Simulation summary

Q: What does r²SCAN+D3(BJ) give for a bromine atom occupying an iodine lattice site (next to 1 Ca and 2 Cd) in CaCdI4 (C2/m, #12) (1 in 24)?
A: The substitution energy is -0.4 eV.